According to DFT-PBEsol, the antiperovskite MgCo3C (110) surface (space group Pm-3m, #221) has a surface energy σ of 2.7 J/m^2.